Computed values

r2SCAN on HSE06 geometries run on monoclinic HfO2 in P21/c, F on O's site next to Ti on Hf's site, charge 0, spin 1/2, on the O site with 3 Hf at a mean 2.08 Å, about C1 symmetry, nucleus: F with 2 Hf at 2.12 to 2.24 Å and 1 Ti at 2.21 Å, part of the defect, 2.21 Å from the atom with the most spin finished: net unpaired spin inside the atomic Voronoi polyhedron = 0.020 electrons
HSE06 run on amorphous In-Ga-Zn oxide (In:Ga:Zn = 5:1:6), interstitial H (charge 0; as H on metal; nearest metals Zn at 1.8 Å, Zn at 1.8 Å, Zn at 1.8 Å, In at 2.9 Å and Zn at 3.3 Å) (remark: not checked against measurements; a learned potential made the glass; the structure isn't a minimum in HSE06) finished: negative-U indicator E(q) − [E(q+1) + E(q−1)]/2, positive if this form is never stable, counting only the hydride at -1 = 2.28 eV
DD-PBE0 on HSE06 geometries run on monoclinic ZrO2 in P21/c, C on O's site next to Ti on Zr's site, charge +1, spin 1/2, on the O site with 3 Zr at a mean 2.09 Å, about C1 symmetry, nucleus: Zr with 7 O at 2.03 to 2.38 Å, 3.16 Å from the atom with the most spin (remark: hardly checked against measurements for such a metal; this charge is never the stable one; the isotropic part lacks core polarization) finished: axial hyperfine parameter b of ⁹¹Zr (defined by A∥ = a + 2b) = -2.49 MHz
r²SCAN run on monoclinic (P21/c) ZrO2 with Sn on 6.25% of the cation sites, clamped to the polar phase's (001) plane at +2% biaxial strain, in its own lowest orientation, one quasi-random Zr30Sn2O64 cell (remark: not checked against measurements) finished: εr^S (static, mean) = 20.1, static permittivity normal to the film at fixed strain, with its long axis in the film's plane and its twofold axis in the film's plane = 22.9, average high-frequency dielectric constant ε∞ = 4.81, lowest principal low-frequency permittivity at constant strain, electronic plus ionic = 16.6, intermediate principal static dielectric constant at constant strain = 20.6, largest principal static dielectric constant at fixed strain = 23.0
LAK on r2SCAN geometries run on non-crystalline Ga-Zn oxide of metal composition Ga:Zn = 2:1, Ga atom (bonded to 4 O; 2.52 Å from the defect) at an O vacancy (charge 0; the missing O was bonded to 2 Ga and 1 Zn; nearest metals Ga at 1.6 Å, Zn at 1.8 Å, Ga at 2.3 Å, Ga at 2.5 Å and Zn at 3.4 Å) (remark: such values missed their lab check; a learned potential made the glass) finished: ⁷¹Ga quadrupole coupling C_Q (eQV_zz/h) = 14.3 MHz
TASK on r2SCAN+rVV10 geometries run on short-circuited RuO2(100)/Hf0.5Zr0.5O2(001)/RuO2(100) capacitor with a polar Pca2_1 film and O-terminated electrodes, 8 cation planes thick, ordered alloy, rutile RuO2 strained to fit the film, abrupt single-domain model, polarization counted from cubic fluorite, with 1/2 N added for each outermost cation at its top interface, polarized away from the top interface (remark: not checked against measurements; sensitive to spin) finished: out-of-plane electric field in the film (negative when opposite to the polarization) = -8.2 MV/cm
r²SCAN run on CdTe, I-vacancy pair (I_Te–Vac_Cd), charge -1 (remark: such values missed their lab check, which had only other elements) finished: initial-state EB(defective) − EB(pristine) for Te 3d, averaged over 3 atoms 3.3 Å from the defect center = -0.74 eV, initial-state EB(defective) − EB(pristine) for Cd 3d, averaged over 3 atoms 3.7 Å from the defect center = -0.04 eV, initial-state EB(defective) − EB(pristine) for Cd 3d, averaged over 6 atoms 4.8 Å from the defect center = -0.38 eV, initial-state EB(defective) − EB(pristine) for Cd 3d, averaged over 3 atoms 5.7 Å from the defect center = -0.42 eV
r²SCAN run on O diffusion along the coincidence interface of Rh(111) with N-terminated wurtzite AlN(000-1), matched at 4:3 surface cells, rotated by 30°, AlN strained by -0.1% and -0.1% (remark: this method missed its lab check; an idealized interface; metastable, as the host can rebuild around the defect) finished: energy of the O interstitial relative to the lowest-energy O configuration there = 0.73 eV
PBEsol run on Sn_6/C54-TiSi2(001) (bare), lowest form found, unreacted with the surface (remark: the same calculation in r2SCAN+rVV10 missed its lab check; the program warned about an electronic state; the thin slab distorts; the surface is metastable, as it has a lower form) finished: per-atom atomization energy of the supported cluster, to free atoms and the bare surface = 4.16 eV
HSE06 ΔSCF run on a-Al2O3/a-InGa3Zn2O8 stack, added O atom (bonded to 1 Ga at 1.90 Å, 1 Zn at 2.04 Å and 2 In at 2.25 to 2.29 Å; 6.5 Å into the amorphous InGa3Zn2O8 from the interface) at interstitial O (charge -2; 6.5 Å into the amorphous InGa3Zn2O8 from the interface) in a stack (remark: atoms' shifts narrowly missed their lab check; one small model of the interface; includes a wider rearrangement of the stack; atoms move off their sites) finished: O 1s BE shift (reference: mean peak position inside the amorphous InGa3Zn2O8, defect absent) = -0.36 eV
rev-vdW-DF2 on r2SCAN+rVV10 geometries run on LaAlO3 in the amorphous state, reaction Al-O + CH3OH → Al-OCH3 + H-O of one molecule with one Al-O bond, at one 1.72 Å bond picked for a low transition state, with the attacked Al bonded to 4 O, and the leaving O to 1 Al and 2 La at angles of 103° and 143° to the bond (remark: barely checked against measurements; a learned potential made the glass; other bonds change too; probably about 0.2 eV too low, to judge by coupled cluster on molecules; the search is unsure in glasses with a metal; the attacked bond doesn't fully break; a higher saddle may lie on the way) finished: ΔE‡ (relative to the separated gas molecule and glass) = 0.86 eV
r²SCAN run on H_i in a-In-Ti-O (In:Ti = 5:1), charge +1, as a hydroxyl whose O is bonded to Ti at 1.98 Å, In at 2.07 Å, with the next O 1.99 Å from H (remark: a learned potential made the glass; this method's wavenumbers just missed their lab check) finished: harmonic O–H bond-stretching wavenumber = 3482 cm⁻¹, R_O-H = 0.978 angstrom, Bader charge of the hydrogen atom = 0.63 e
harmonic transition-state theory on r2SCAN+rVV10//rev-vdW-DF2 run on elementary step *IrF → *Ir + *F on Ir(100) (remark: the same calculation in rev-vdW-DF2 missed its lab check on barriers) finished: log10 of the rate constant of the forward reaction in s⁻¹ at 200 °C = -2.6, log10 of the rate constant of the forward reaction in s⁻¹ at 300 °C = 0.1, log10 of the rate constant of the forward reaction in s⁻¹ at 400 °C = 2.0, log10 of the backward rate constant in site⁻¹ s⁻¹ at 300 °C and unit coverages = 9.0
harmonic transition-state theory on RPBE//rev-vdW-DF2 run on dissociation of adsorbed Ni(CH2CHCH2)2 into adsorbed Ni(CH2CHCH2)(CH2CHCH) and H on C2H5-precovered Al/Ni-terminated NiAl(110) (5.3 C2H5/nm²), 0.94 nm² cell (remark: the layer has a lower arrangement that the search missed; the layer rearranges into a higher form than its reference, and a lower one may exist; may be too fast, as any rise to the separated fragments isn't counted) finished: log₁₀ of the reaction probability per gas-surface collision at 300 °C, without blocking by the layer = -38.2
ωB97M-V//ωB97X-D3(BJ) run on gas-phase reaction Si(OCH3)3(CH2CH2CH3) + cyclo[NHSiH2NHSiH2] → Si(OCH3)2(CH2CH2CH3)(NHSiH2NHSiH2OCH3), second reactant: a molecular model of a silazane ring of two Si; surface modeled: silicon nitride (remark: not checked against measurements; a structure keeps a stray imaginary mode; a lower saddle may exist) finished: enthalpy of the singlet transition state for step 1 of 2 relative to the separated reactants at 298 K = 18.2 kJ mol⁻¹
rev-vdW-DF2 run on RuF5 on Ru(0001) with 11.8 preadsorbed F atoms per nm², 1.02 nm² cell (remark: this method missed its lab check on clean surfaces; an adsorbed state may be short-lived) finished: adsorption energy E_ads (negative = bound) = -0.32 eV, adsorption energy relative to that on the clean surface (positive = destabilized) = 4.11 eV
r2SCAN+rVV10 run on Q³ α-cristobalite SiO2(101) surface (4.9 SiOH nm⁻²), band of the torsion of OH bonded to Si (the 3rd highest in wavenumber of 3 such; one mode per cell) at the reacting site after the step O-Mo(NMe2)3* → O-MoH(NMe2)2* + MeN=CH2 (earlier: Mo(NMe2)4 binds at O-H and loses NMe2 as HNMe2), 1.6 nm² cell (remark: the product may have lower forms) finished: weight of the assigned motion in the band = 80 %
ωB97M-V//ωB97X-D3(BJ) run on gas-phase dissociative electron attachment e⁻ + Y(NH2)(NMe2)2 → Y(NH2)(NMe2) + NMe2⁻ (remark: not checked against measurements) finished: thermochemical reaction threshold ΔE(0 K) = 3.15 eV
r2SCAN+rVV10 run on a single Ti adatom on Ni(111) under 1.5% of biaxial tension (remark: not checked against measurements) finished: minimum activation energy for surface diffusion by hopping = 0.134 eV
r²SCAN run on amorphous In-Zn oxide (In:Zn = 1:2), Zn atom (bonded to 4 O; 3.27 Å from the defect) at interstitial H (charge -1; as a hydroxyl; nearest metals Zn at 2.2 Å, Zn at 2.2 Å, Zn at 2.6 Å, In at 2.7 Å and In at 2.9 Å) (remark: such values missed their lab check; a learned potential made the glass; it may ionize in a larger cell; metals trap two of the electrons, and in HSE06 such forms are almost never as stable as charge +1) finished: C_Q (e²qQ/h) of ⁶⁷Zn = 17.1 MHz, η (EFG) = 0.56
LAK on r2SCAN geometries run on amorphous In2O3, O atom (bonded to 3 In; 3.29 Å from the defect) at interstitial H (charge -1; as H on metal; nearest metals In at 1.9 Å, In at 2.0 Å, In at 2.8 Å, In at 3.3 Å and In at 3.6 Å) (remark: such values missed their lab check; a learned potential made the glass; usually not the lowest form at this charge) finished: ¹⁷O C_Q = 5.02 MHz
rev-vdW-DF2//r2SCAN+rVV10 run on bulk GaF3 in R-3c, etch reaction GaF3(s) + 2 CH3CN(g) → GaF3(CH3CN)2(g) (remark: only r2SCAN+rVV10 has a lab check's verdict) finished: ΔE_overall per atom removed = 0.78 eV
r2SCAN on HSE06 geometries run on h-BN, C-vacancy pair (C_N–Vac_B), at the measured lattice, charge -1, spin 1/2, about C1 symmetry, nucleus: N with 3 B at 1.42 to 1.63 Å, part of the defect, 2.82 Å from the atom with the most spin (remark: a lower, rearranged state exists; in a test radical the isotropic part was over 25% off the all-electron value) finished: isotropic hyperfine parameter A_iso of ¹⁴N = 0.17 MHz, nitrogen-14 anisotropic hyperfine parameter (A∥ − a)/2 = 0.33 MHz
HSE06 on r2SCAN geometries run on non-crystalline In-Zn oxide of metal composition In:Zn = 5:1, O atom (bonded to 3 In at 2.07 to 2.22 Å), defect-free, quenched sample 4 (remark: such values missed their lab check; a learned potential made the glass) finished: ¹⁷O C_Q = 5.80 MHz